Ga9Pt2Y3 [Immm] by r²SCAN => ρλ product along the least favorable axis 36.0 ×10⁻¹⁶ Ω m²
Ba2AgZn3Sb4 [P-4m2] by r2SCAN+rVV10 => bulk elastic modulus 54 GPa